First-principles data

At the HSE06 level, N_i in zinc oxide (charge +2, spin 1/2, about Cs symmetry, nucleus: Zn with 4 O at 1.93 to 2.15 Å, 2.88 Å from the atom with the most spin, mean of 2 alike) (remark: this charge is never the stable one; the isotropic part lacks core polarization) shows a ⁶⁷Zn HFC tensor eigenvalue of least magnitude of 5.31 MHz, an intermediate-magnitude principal value of the ⁶⁷Zn hyperfine tensor of 6.06 MHz and a largest-magnitude principal value of the ⁶⁷Zn hyperfine tensor of 8.68 MHz.